Computed values

Mg-site In in bridgmanite (magnesium metasilicate) (substitution level 1/8) was studied in HSE06 hybrid DFT, where its substitution energy E_sub equals 6.8 eV.
Cr₂InCl₆ (P3̄1m) was studied in r2SCAN meta-GGA, where its formation enthalpy equals -1.3 eV per atom.
A (1 1 0)-oriented surface of AgAuSn (F4̄3m) (t_film = 9.0 Å) was studied in HSE06 hybrid DFT, where its electron work function equals 4.4 eV.
Within DFT (PBEsol), the (010) surface of Pb2SnSe3 (Cmmm) (9.1 Å film) is found to have an E_vac − E_CBM of 3.9 eV.
A (101̄1)-oriented surface of lead hafnate (PbHfO₃) (R3̄) (t_film = 13.9 Å) was studied in DFT (PBEsol), where its ionisation energy equals 5.4 eV.
Zr₆NbRh₅ (Immm) was studied in r2SCAN+SOC (remark: doubtful: it includes the strain energy of another functional's geometry), where its formation enthalpy equals -0.7 eV per atom.
A (1 0 0)-oriented surface of Fe₈Zn (I4/mmm) (t_film = 8.4 Å) was studied in r2SCAN meta-GGA, where its electronic DOS in a window of about ±0.2 eV centered on the Fermi energy equals 0.649 states/eV per atom, its spin polarization around the Fermi energy equals -58.43 % and its maximum local spin moment equals 3.187 Bohr magnetons.
Within r2SCAN meta-GGA, Nb₂CuAl₃ (P6₃/mmc) is found to have an electronic DOS in a window of about ±0.4 eV centered on the Fermi energy of 0.313 states/eV per atom.
A (1 1 0)-oriented surface of HfZrCSi (P4/mmm) (t_film = 7.5 Å) was studied in MS-B86bl (remark: doubtful: it includes the strain energy of another functional's geometry), where its specific surface energy equals 0.9 J m⁻².
Se-site Te (site 1 of 2) in scandium(III) selenide (Sc₂Se₃) (Fddd) (substitution level 1/24) was studied in r2SCAN meta-GGA, where its unit cell dimension a equals 7.737 Å, its b equals 10.99 Å, its c lattice constant equals 23.14 Å, its ⟨d⟩ from the doped site to its 4 NNs equals 2.874 Å and its atomic volume change ΔΩ/Ω_0 equals 1.052 %.
Within SOGGA, S-site P (next to 2 Sn and 1 Zr) in a sheet of ZrSnS₂Te₂ (substitution level 1/12) (remark: doubtful) is found to have an electron work function of 5.3 eV.
The neutral Pd vacancy (site 2 of 5) in Pd₁₂AuSn₃ (P4/mmm) (32-atom host supercell, chemical potentials taken from the elemental phases) was studied in DFT (PBEsol), where its E_form equals 1.4 eV.
Within HSE06 hybrid DFT, MgZnSi₂P₄ (I4̄) is found to have a calculated band-gap energy of 2.0 eV.
Within r2SCAN meta-GGA, a (1 0 0)-oriented surface of VWRu (P4/nmm) (t_film = 7.6 Å) is found to have a calculated band-gap energy of 0.0 eV.
Within r2SCAN meta-GGA, Rh-site Cu (9-fold site) in YRh₄Ga₆ (P6̄m2) (substitution level 1/12) is found to have an electronic DOS in a window of about ±0.4 eV centered on the Fermi energy of 0.374 states/eV per atom.
Within MACE-MPA-0 (machine-learned potential), Ta₂Te₅Se₃ (Pm) is found to have an average volume per atom of 27 Å³ per atom.
La₃Mn₂Sb₃O₁₄ (R3̄m) was studied in DFT (PBEsol), where its formation enthalpy equals -2.3 eV per atom.
Within HSE06+D3(BJ), S substituting for Se (site 1 of 5) in Mo4Se5Te3 (Cm) (5% S) is found to have a calculated largest E_g near the Fermi energy of 1.171 eV and a calculated energy gap between occupied and unoccupied states of 1.171 eV.
Within r2SCAN meta-GGA, a neutral Mn antisite on the Te site in MnCu₃Te₄ (P4̄3m) (calculated in a cell of 32 atoms) is found to have an electronic DOS in a window of about ±0.4 eV centered on the Fermi energy of 0.552 states/eV per atom, a spin polarization around the Fermi energy of 30.30 %, a total magnetic moment per cell of 15.87 Bohr magnetons and a maximum local spin moment of 4.533 Bohr magnetons.
The neutral In self-interstitial in Ir₃In₇ (Im3̄m) (calculated in a cell of 40 atoms) was studied in OFR2 (remark: doubtful), where its total magnetic moment per cell equals 0.499 Bohr magnetons and its maximum local spin moment equals 0.058 Bohr magnetons.
Within DFT (PBEsol), Cr2Co3Ni3S8 (F222) is found to have a formation enthalpy of -0.6 eV per atom.
Ta₂Nb₃Te₄ (Cm) was studied in HSE12s, where its calculated band-gap energy equals 0.0 eV.
PtCu₂Ag₃ (Cm) was studied in DFT (PBEsol), where its formation enthalpy equals 0.0 eV per atom.
The neutral O vacancy in NbOBrI₂ (C2) (30-atom host supercell, chemical potentials taken from the elemental phases) was studied in r2SCAN+D3(BJ)-ATM (remark: doubtful: it includes the strain energy of another functional's geometry), where its E_form equals 4.9 eV.